Formula	Symmetry	Case	Theory	Remark	Result
LaRhPdSbAs	#129	-4.5% isotropic strain within the (001) plane	WC	doubtful	density of states N(E) averaged over approximately EF ± 0.2 eV 0.453 states/eV per atom
HfZr3Ti4Ge4	Amm2	-3.6% biaxial strain in the (010) plane, other dimensions held	DFT-r2SCAN	-	density of states N(E) averaged over approximately EF ± 0.4 eV 0.842 states/eV per atom; energy relative to the unstrained structure 54.53 meV atom⁻¹; direction-averaged in-plane stress σip (positive for tension) -14.72 GPa